First-principles data

An O atom (bonded to 2 In and 2 Ga; 2.91 Å from the defect) at an O vacancy holding one H (charge -1; as H on metal; the missing O was bonded to 1 In and 2 Ga; nearest metals Ga at 1.7 Å, Ga at 1.9 Å, In at 1.9 Å, In at 3.2 Å and In at 3.3 Å) in amorphous In-Ga-O with In:Ga = 2:1 was studied in HSE06 on r²SCAN geometries (remark: such values missed their lab check; a learned potential made the glass; it may ionize in a larger cell; metals trap two of the electrons, and in HSE06 such forms are almost never as stable as charge +1), where its ¹⁷O NMR quadrupolar coupling parameter C_Q equals 1.89 MHz.